DFT results

the reaction MoCp2* + H* → Mo(Cp)* + CpH* on Mo(111) by harmonic transition-state theory on rev-vdW-DF2 (remark: this method missed its lab check on barriers; an adsorbate's ring lies on the surface, and has nearly left its metal; the saddle is only one stage's, and another may be higher; DFT didn't follow the whole path) -> log10 k_fwd (s⁻¹ per site, unit coverages) at 200 °C -1.8, log10 k_fwd (s⁻¹ per site, unit coverages) at 300 °C 0.8, log10 k_fwd (s⁻¹ per site, unit coverages) at 400 °C 2.6
hydrogen loss from adsorbed CH3CH(CH2)NCHCH (CH3CH(CH2)NCHCH* → CH3C(CH2)NCHCH* + H*) on the Ni/Si-terminated NiSi(010) slab with bulk axes b < a < c by harmonic transition-state theory on optB88-vdW//rev-vdW-DF2 (remark: the same calculation in rev-vdW-DF2 missed its lab check on barriers) -> log10 of the forward rate coefficient in s⁻¹ at 200 °C 5.2, log10 of the forward rate coefficient in s⁻¹ at 300 °C 6.6, log10 of the forward rate coefficient in s⁻¹ at 400 °C 7.6, log10 of the site-normalized backward rate constant in s⁻¹ at unit coverages, 300 °C 6.6
Pt(CH3)2(CO)2* ⟶ Pt(CH2)(CH3)(CO)2* + H* on a 15.8 nm⁻² Si-precovered, Si-terminated PtSi(011) surface (b < a < c), supercell area of 1.58 nm² by harmonic transition-state theory on optB88-vdW//rev-vdW-DF2 (remark: the same calculation in rev-vdW-DF2 missed its lab check on clean surfaces' barriers; the surface itself rearranges; the search may have missed a lower arrangement of the layer; a lower path, on which other bonds change too, may exist; may be too fast, as any rise to the separated fragments isn't counted) -> log10 of the forward rate coefficient in s⁻¹ at 200 °C -2.0, log10 of the forward rate coefficient in s⁻¹ at 300 °C 0.6, log10 of the forward rate coefficient in s⁻¹ at 400 °C 2.4, log₁₀ of the surface reaction probability per collision from the gas phase at 300 °C -5.7
dissociation of adsorbed SiHCl3 into adsorbed SiHCl2 and Cl on F-covered, Si-terminated tetragonal WSi2(112) (14.5 F nm⁻²), supercell area of 1.24 nm² by harmonic transition-state theory on optB88-vdW//rev-vdW-DF2 (remark: the same calculation in rev-vdW-DF2 missed its lab check on clean surfaces' barriers; the surface itself rearranges; the layer rearranges into a lower form than its reference; the layer has a lower arrangement that the search missed; counts from the reactant's rearranged layer; the top may be too high, as its layer is in a higher form than the reactant's; may include a further rebuilding of the surface; only an estimate, as no saddle converged) -> log10 of the forward rate coefficient in s⁻¹ at 200 °C -10.3, log10 of the forward rate coefficient in s⁻¹ at 300 °C -6.4, log10 of the forward rate coefficient in s⁻¹ at 400 °C -3.6
Si3H8* dissociation to SiH3SiHSiH3* + H* on the (100) face of Ni-terminated δ-Ni2Si, axes chosen so that b < a < c, carrying 13.4 Si per nm², supercell area of 1.05 nm² by harmonic transition-state theory on rev-vdW-DF2 (remark: this method missed its lab check on clean surfaces' barriers) -> log10 of the forward rate coefficient in s⁻¹ at 200 °C 8.3, log10 of the forward rate coefficient in s⁻¹ at 300 °C 9.0, log10 of the forward rate coefficient in s⁻¹ at 400 °C 9.5, log₁₀ of the surface reaction probability per collision from the gas phase at 300 °C -2.4
reaction Co(CH3CH(CH3)NCHCNCH(CH3)CH3)(iPr-dad)* → Co(iPr-dad)* + CH3CH(CH3)NCHCNCH(CH3)CH3* on Co/Si-terminated CoSi2(110), iPr-dad: 1,4-diisopropyl-1,4-diazabutadiene by harmonic transition-state theory on RPBE//rev-vdW-DF2 -> log10 of the forward rate coefficient in s⁻¹ at 200 °C 0.9, log10 of the forward rate coefficient in s⁻¹ at 300 °C 2.9, log10 of the forward rate coefficient in s⁻¹ at 400 °C 4.4, log10 of the site-normalized backward rate constant in s⁻¹ at unit coverages, 300 °C -17.8
elementary step Zn(C2H5)2F* + * → Zn(C2H5)2* + F* on W(110) by harmonic transition-state theory on optB88-vdW//rev-vdW-DF2 (remark: the same calculation in rev-vdW-DF2 missed its lab check on barriers; an adsorbate has partly split; further bonds break past the saddle) -> log10 of the forward rate coefficient in s⁻¹ at 200 °C 12.7, log10 of the forward rate coefficient in s⁻¹ at 300 °C 12.8, log10 of the forward rate coefficient in s⁻¹ at 400 °C 12.8
ZrF2* → ZrF* + F* on D0₂₃-ZrAl3(110), Al-terminated by harmonic transition-state theory on optB88-vdW//rev-vdW-DF2 (remark: the same calculation in rev-vdW-DF2 missed its lab check on barriers; the saddle has no imaginary mode on a rigid slab) -> log10 of the forward rate coefficient in s⁻¹ at 200 °C 3.7, log10 of the forward rate coefficient in s⁻¹ at 300 °C 5.3, log10 of the forward rate coefficient in s⁻¹ at 400 °C 6.4, log10 of the site-normalized backward rate constant in s⁻¹ at unit coverages, 300 °C 6.6
reaction Al(CH3CH(CH2)CH3)2(iPr-amd)* → Al(CH3CH(CH2)CH3)2* + iPr-amd* on Al-terminated Ni2Al3(10-11), iPr-amd: N,N'-diisopropylacetamidinate by harmonic transition-state theory on rev-vdW-DF2 (remark: this method missed its lab check on barriers; the barrier may be far too high, as the path may not begin at the reactant's lowest pose) -> log10 of the forward rate coefficient in s⁻¹ at 200 °C 7.1, log10 of the forward rate coefficient in s⁻¹ at 300 °C 8.3, log10 of the forward rate coefficient in s⁻¹ at 400 °C 9.2, log10 of the site-normalized backward rate constant in s⁻¹ at unit coverages, 300 °C -0.7, log₁₀ of the surface reaction probability per collision from the gas phase at 300 °C -0.1
the reaction TaF5* + Si* → TaF4* + SiF* on Si-terminated TaSi2(10-12) precovered with 11.8 Si per nm², 1.53 nm² cell by harmonic transition-state theory on rev-vdW-DF2 (remark: this method missed its lab check on clean surfaces' barriers; the surface itself rearranges; the barrier may be too low, as DFT didn't follow the whole path; DFT didn't follow the whole path; may be too fast, as any rise to the separated fragments isn't counted) -> log10 k_fwd (s⁻¹ per site, unit coverages) at 200 °C 2.5, log10 k_fwd (s⁻¹ per site, unit coverages) at 300 °C 4.2, log10 k_fwd (s⁻¹ per site, unit coverages) at 400 °C 5.5
hydrogen loss from adsorbed CH3CCH (CH3CCH* → CH2CCH* + H*) on the Mo/Si-terminated (110) slab of tetragonal MoSi2 by harmonic transition-state theory on optB88-vdW//rev-vdW-DF2 (remark: the same calculation in rev-vdW-DF2 missed its lab check on barriers) -> log10 of the forward rate coefficient in s⁻¹ at 200 °C 3.7, log10 of the forward rate coefficient in s⁻¹ at 300 °C 5.3, log10 of the forward rate coefficient in s⁻¹ at 400 °C 6.4, log10 of the site-normalized backward rate constant in s⁻¹ at unit coverages, 300 °C 9.0, log₁₀ of the surface reaction probability per collision from the gas phase at 300 °C 0.0
the reaction CH3CH* → CH3C* + H* on Al/Cu-terminated θ-CuAl2(101) by harmonic transition-state theory on r2SCAN+rVV10//rev-vdW-DF2 (remark: the same calculation in rev-vdW-DF2 missed its lab check on barriers) -> log10 of the forward rate coefficient in s⁻¹ at 200 °C 2.2, log10 of the forward rate coefficient in s⁻¹ at 300 °C 4.1, log10 of the forward rate coefficient in s⁻¹ at 400 °C 5.4, log10 of the site-normalized backward rate constant in s⁻¹ at unit coverages, 300 °C 6.5
reaction Ir(EtCp)* + O* → Ir* + cyclo[C(CH2CH3)(O)CHCHCHCH]* on Ir(211) by harmonic transition-state theory on rev-vdW-DF2 (remark: this method missed its lab check on barriers; an adsorbate's ring lies on the surface, and has nearly left its metal; the saddle is only one stage's, and another may be higher; DFT didn't follow the whole path) -> log10 k_fwd (s⁻¹ per site, unit coverages) at 200 °C -17.3, log10 k_fwd (s⁻¹ per site, unit coverages) at 300 °C -12.2, log10 k_fwd (s⁻¹ per site, unit coverages) at 400 °C -8.6
the reaction cyclo[CH2CHCHCH2CHCHCHCH]* → cyclo[CH2CHCHCHCHCHCHCH]* + H* on Rh(100) by harmonic transition-state theory on optB88-vdW//rev-vdW-DF2 (remark: the same calculation in rev-vdW-DF2 missed its lab check on barriers) -> log10 of the forward rate coefficient in s⁻¹ at 200 °C 6.9, log10 of the forward rate coefficient in s⁻¹ at 300 °C 8.0, log10 of the forward rate coefficient in s⁻¹ at 400 °C 8.7, log10 of the site-normalized backward rate constant in s⁻¹ at unit coverages, 300 °C 2.9, log₁₀ of the surface reaction probability per collision from the gas phase at 300 °C 0.0
the reaction AlH3(N(CH3)3)* → AlH2(N(CH3)3)* + H* on Al-terminated RuAl(100) precovered with 1.9 dmbd per nm², 1.61 nm² cell, dmbd: 2,3-dimethylbutadiene by harmonic transition-state theory on RPBE//rev-vdW-DF2 (remark: may be too fast, as any rise to the separated fragments isn't counted) -> log10 of the forward rate coefficient in s⁻¹ at 200 °C 1.6, log10 of the forward rate coefficient in s⁻¹ at 300 °C 3.7, log10 of the forward rate coefficient in s⁻¹ at 400 °C 5.1, log10 of the reactive uptake coefficient at 300 °C, excluding site blocking by the layer -7.0
HCO(ads) → CH(ads) + O(ads) on HfN(100) with mixed Hf/N termination by harmonic transition-state theory on r2SCAN+rVV10//rev-vdW-DF2 (remark: the same calculation in rev-vdW-DF2 missed its lab check on barriers) -> log10 of the forward rate coefficient in s⁻¹ at 200 °C -1.2, log10 of the forward rate coefficient in s⁻¹ at 300 °C 1.2, log10 of the forward rate coefficient in s⁻¹ at 400 °C 2.9, log10 of the site-normalized backward rate constant in s⁻¹ at unit coverages, 300 °C -1.2